First-principles data

[r²SCAN] MgGeS2 (P4/mmm): incompressibility = 74 GPa